Simulation summary

TlFe2S2 [Cmcm], (041) surface, ending in S over 2 Fe, from the bulk band edges | r2SCAN | electron affinity (EA) 3.9 eV
Pd [Fm-3m], dilute Ir solute | r2SCAN (remark: it replaces Pd) | E_sol relative to the pure solute element 0.51 eV | dissolution energy at saturation 0.51 eV | ΔV -0.8 Å³ per solute atom | solute magnetic moment 1.3 μ_B